DFT results

formula  space group  system  method  remark  result
MnCoPtNi  No. 47  under biaxial strain of +1.5% in the (001) plane, other dimensions fixed  LDA  -  D(E) averaged from about 0.2 eV below to about 0.2 eV above EF 1.429 states/eV per atom; avg. Fermi velocity vF 2.397 10⁵ m/s; spin polarisation in the vicinity of the Fermi level -20.48 %; max. atomic spin moment ms 3.337 μB
TiCu2Si  No. 123  -  HSEsol  -  cell volume per atom 13 Å^3/atom
MoCu3  No. 59  -  HSE06  -  E_form 0.5 eV/atom
Ti4AgZn  No. 123  -  r2SCAN+D3(BJ)  -  cell volume per atom 16 Å^3/atom
W2Ti2S7Se  No. 156  under biaxial strain of -1.5% in the (0001) plane  OFR2  -  calculated band gap Eg 0.0 eV
CsKRb2Mg4Sb4  No. 107  -  r2SCAN+D3(BJ)-ATM+SOC  -  E_form -0.7 eV/atom
α-cristobalite-like CO2  P41212  -  PBEsol0  -  calculated band gap Eg 9.6 eV
Sc2MoZn  No. 123  -  r2SCAN+rVV10  -  E_form 0.0 eV/atom
CsNaPdH2  No. 107  -  r2SCAN  without LO-TO splitting  highest-frequency Γ mode without LO–TO splitting 1754 cm-1
TiPtAuAg  I-4m2  -  PET-MAD-S 1.6 (machine-learned potential)  -  lowest zone-center optical phonon frequency (negative if imaginary) 93.86 cm-1
GaPbO3  P-31m  -  PBEsol  -  cell volume per atom 16 Å^3/atom
B3P2Sb  No. 156  under biaxial strain of -1.5% in the (0001) plane  AM05  -  calculated band gap Eg 0.0 eV